First-principles data

At the RPA@PBEsol//r2SCAN+rVV10 level, HNMe2 adsorbed on Si(100)-(2×1), with one Cl on each dimer atom (molecular adsorption, coverage 0.85 nm⁻²) (remark: not checked against measurements) shows an adsorption energy (negative if bound) of -0.20 eV.
According to HSE06-D3//r2SCAN+rVV10, acetic acid adsorbed on hydroxylated monoclinic ZrO2(-111), with 4.5 bridging OH per nm² (molecular adsorption, coverage 0.75 nm⁻²) (remark: not checked against measurements; at best metastable, as a reacted form is lower in r2SCAN+rVV10; a bond of the surface opens) has an adsorption energy (negative if bound) of -1.57 eV.
According to r2SCAN+rVV10, OH adsorbed on β-Si3N4(0001) with 6.0 OH and 6.0 NH per nm² (molecular adsorption, coverage 0.67 nm⁻²) (remark: not checked against measurements; a self-trapped state could be lower; the gap nearly closes, so it's sensitive to the cell and method; the surface is metastable, as it has a lower form; at best metastable, as a reacted form is lower in r2SCAN+rVV10) has an adsorption energy (negative if bound) of -1.04 eV.
At the ωB97M-V//r2SCAN+rVV10 level, adsorption structure of HfF4 on dehydrated a-SiO2 bearing 1.4 free OH nm⁻² and strained, surface-exposed silicon atoms (molecular adsorption, coverage 0.69 nm⁻²) (remark: the same calculation in r2SCAN+rVV10 missed its lab check; partly dissociated, with a bond stretched by over 18%; one small patch, and a learned potential made the glass; the surface is metastable, as it has a lower form; at best metastable, as a reacted form is lower in r2SCAN+rVV10) shows an adsorption energy (negative if bound) of -2.62 eV.
According to r2SCAN+rVV10, SiMe3(OEt) adsorbed on hydroxylated monoclinic HfO2(-111), with 2.3 terminal OH and 2.3 bridging OH per nm² (molecular adsorption, coverage 0.76 nm⁻²) (remark: not checked against measurements) has an adsorption energy (negative if bound) of -1.29 eV.
At the rev-vdW-DF2//r2SCAN+rVV10 level, atomic Cl on the bare rutile SnO2(110) surface (coverage of 0.78 nm⁻²) (remark: not checked against measurements; depends on the slab's thickness) shows an adsorption energy (negative if bound) of -1.62 eV and an adsorption energy (against half a free Cl2 molecule) of -0.20 eV.
According to r2SCAN+rVV10, the TaCl5/NiAl(110) adsorption system with a bare substrate (molecular adsorption, coverage 1.08 nm⁻²) (remark: this method missed its lab check) has an adsorption energy (negative if bound) of -1.76 eV.
At the r2SCAN+rVV10 level, BuOH adsorbed on bare W(110) (molecular adsorption, coverage 0.88 nm⁻²) (remark: this method missed its lab check) shows an adsorption energy (negative if bound) of -1.37 eV.